Calculated properties

When AgCuBi in I4/mmm is calculated with SCAN (remark: doubtful: it includes the strain energy of another functional's geometry), the ΔE_f is 0.14 eV per atom.
We ran DFT (PBEsol) on TaW6 in C2/m and found that its ΔE_f is -0.05 eV per atom.
When HfTiAg in P4/mmm is calculated with DFT (r2SCAN), the ΔE_f is -0.06 eV per atom.
We ran r2SCAN+rVV10 on Ba2CuO2Cl2 in I4/mmm and found that its ΔE_f is -2.43 eV per atom.
When C18H10Cl2Sb2O4 in P2_1/c is calculated with r2SCAN+rVV10 (remark: doubtful: it includes the strain energy of another functional's geometry), the ΔE_f is -0.12 eV per atom.
When Zn2SeTe in P3m1 is calculated with PET-OMAD-S (machine-learned potential), the ΔE_f is -0.51 eV per atom.
We ran hybrid DFT (HSE06) on CoNi2Ga in P4/mmm (remark: doubtful: it includes the strain energy of another functional's geometry) and found that its ΔE_f is -0.27 eV per atom.
We ran revTPSS on Sc2InGa2N5 in R3m (remark: doubtful: it includes the strain energy of another functional's geometry) and found that its ΔE_f is -0.77 eV per atom.
We ran DFT (r2SCAN) on CaLa3Se4 in Cmmm and found that its ΔE_f is -2.24 eV per atom.
When ordered Hf0.5Ti0.5NiGe2 in P4mm is calculated with DFT (r2SCAN), the ΔE_f is -0.47 eV per atom.
We ran DFT (r2SCAN) on Ba2Bi2O5 in P2_1/c and found that its ΔE_f is -2.13 eV per atom.
When Nd3GeN in Pm-3m is calculated with DFT (PBEsol), the ΔE_f is -1.03 eV per atom.
When N2S3O2 in C2/c is calculated with DFT-LDA (remark: doubtful: it includes the strain energy of another functional's geometry), the ΔE_f is -0.41 eV per atom.
We ran DFT (r2SCAN) on Ni7Ge in P-6m2 (remark: doubtful) and found that its ΔE_f is -0.07 eV per atom.
When CrCo3Te4 in P-43m is calculated with DFT (r2SCAN) (remark: doubtful), the ΔE_f is 0.01 eV per atom.
We ran PBEsol+D3 on Zn8SeTe7 in Fmm2 (remark: doubtful: it includes the strain energy of another functional's geometry) and found that its ΔE_f is -0.24 eV per atom.
We ran SCAN on ordered Hf0.5Zr0.5PtPd2 in P4/mmm (remark: doubtful: it includes the strain energy of another functional's geometry) and found that its ΔE_f is -1.05 eV per atom.
We ran hybrid DFT (HSE06) on La2CoIn8 in P4/mmm and found that its ΔE_f is -0.38 eV per atom.
When FeSn in P6/mmm is calculated with DFT-LDA, the ΔE_f is -0.06 eV per atom.
When Zr4PdNi in I422 is calculated with DFT (r2SCAN), the ΔE_f is -0.39 eV per atom.
When TaRhCoPt in Pmmm is calculated with r2SCAN-L (remark: doubtful: it includes the strain energy of another functional's geometry), the ΔE_f is -0.49 eV per atom.
We ran hybrid DFT (HSE06) on Y4SiSe3 in I4/mmm (remark: doubtful: it includes the strain energy of another functional's geometry) and found that its ΔE_f is -1.81 eV per atom.
When SbSeCl in Cm is calculated with SG4 (remark: doubtful: it includes the strain energy of another functional's geometry), the ΔE_f is -0.46 eV per atom.
When YPo in P63/mmc is calculated with PET-MAD-S 1.6 (machine-learned potential), the ΔE_f is -1.07 eV per atom.